First-principles data

At the HSE06 level, Au on Si's site next to interstitial Fe in diamond cubic Si (Fd-3m) (charge +1, spin 1, about Cs symmetry, nucleus: Si with 4 Si at 2.35 to 2.41 Å and 1 Fe at 2.66 Å, 2.66 Å from the atom with the most spin) (remark: may be spin-contaminated; the isotropic part lacks core polarization) shows an A_iso(²⁹Si) of -7.08 MHz and a b(²⁹Si) (A∥ = a + 2b) of -1.89 MHz.

At the HSE06 level, the Fe_{Si} defect in 3C-silicon carbide (3C polytype, charge -1, spin 5/2, about Td symmetry, nucleus: Si with 4 C at 1.85 to 1.89 Å, 3.08 Å from the atom with the most spin, mean of 12 alike) (remark: the isotropic part lacks core polarization) shows an A_iso(²⁹Si) of -4.01 MHz and a b(²⁹Si) (A∥ = a + 2b) of -0.58 MHz.

According to HSE06, the Au_{Si} defect in zinc-blende SiGe (an ordered alloy, charge +1, spin 1, about C1 symmetry, nucleus: Si with 4 Ge at 2.39 to 2.40 Å, 3.96 Å from the atom with the most spin) (remark: the ground state is unsure; the isotropic part lacks core polarization) has an A_iso(²⁹Si) of -3.84 MHz and a b(²⁹Si) (A∥ = a + 2b) of -2.10 MHz.